DFT results

isolated Pt adatom at a close-packed step edge of Nb(110)
functional: transition-state theory on r²SCAN+rVV10 with PBEsol's prefactor
remark: this method missed its lab check on barriers; the program warned about an electronic state; the slab's magnetism may be an artefact
rate constant k(25 °C) per path for terrace hops: 420 s⁻¹
rate constant k(100 °C) per path for terrace hops: 33000 s⁻¹
rate constant k(250 °C) per path for terrace hops: 4.8e+06 s⁻¹
rate constant k(400 °C) per path for terrace hops: 7.5e+07 s⁻¹

periclase (magnesium oxide), pair made of N incorporated on the O sublattice and N incorporated on the O sublattice, most stable configuration of each charge state
functional: DD-r²SCAN
remark: not checked against measurements
(3+/2+) CTL above the VBM: 2.13 eV
pressure coefficient of the energy separation from the VBM up to the (+3/+2) level: -46 meV/GPa
pressure dependence of the (+3/+2) level depth below EC, d(EC − ET)/dP: 111 meV/GPa

gaseous Cu(acac)(thf), name: (acetylacetonato)(tetrahydrofuran)copper
functional: PBE0-D3(BJ)//ωB97X-D3(BJ)
remark: not checked against measurements; the ion is at best metastable; a dipole-bound anion wouldn't show in this basis
adiabatic electron affinity (anion is a weakly bound complex of fragments): -0.11 eV

sapphire (alumina), pair made of Mg incorporated on the Al sublattice and C incorporated on the Al sublattice, charge +3, spin 3/2, about C1 symmetry, nucleus: Al with 6 O at 1.83 to 2.02 Å, 2.02 Å from the atom with the most spin
functional: PBEsol on HSE06 geometries
remark: the ground state is unsure
quadrupole coupling constant CQ(²⁷Al): 6.25 MHz
∫(ρ↑ − ρ↓) dV over the atom's Voronoi cell: -0.011 electrons

amorphous Ga-Zn oxide (Ga:Zn = 1:1), Zn atom (bonded to 4 O; 2.68 Å from the defect) at interstitial H (charge +1; as a hydroxyl; nearest metals Zn at 2.4 Å, Zn at 2.4 Å, Zn at 2.4 Å, Zn at 2.7 Å and Ga at 2.7 Å)
functional: LAK on r²SCAN geometries
remark: such values missed their lab check; a learned potential made the glass
⁶⁷Zn quadrupolar coupling constant C_Q: -27.9 MHz

gas-phase dissociative electron attachment e⁻ + S(NMe2)2 → S(NMe2)⁻ + NMe2
functional: ωB97M-V//ωB97X-D3(BJ)
remark: not checked against measurements
thermodynamic threshold (T = 0 K): 0.91 eV

amorphous gallium-zinc oxide (5:1 Ga:Zn), Ga atom (bonded to 4 O; 3.12 Å from the defect) (the higher in coupling of 2 such) at an O vacancy holding one H (charge -1; as H on metal; the missing O was bonded to 2 Ga and 1 Zn; nearest metals Ga at 1.6 Å, Ga at 1.6 Å, Zn at 2.3 Å, Ga at 2.9 Å and Ga at 3.1 Å)
functional: r2SCAN
remark: such values missed their lab check; a learned potential made the glass; metals trap two of the electrons
gallium-71 quadrupolar coupling C_Q: 14.6 MHz
EFG tensor asymmetry: 0.41

a 4-atom Pd cluster on bare wurtzite ZnO(10-10), lowest form found, unreacted with the surface
functional: r²SCAN+rVV10
remark: this method missed its lab check; this method wrongly makes the bulk metal magnetic
excess energy per atom relative to the bulk metal: 1.41 eV